Y2Ni3ZnGe4 in P-4m2, tetragonal, Al incorporated on the Zn sublattice (Al_Zn), on 1 of 4 sublattice sites / r2SCAN meta-GGA / substitution energy: -0.27 eV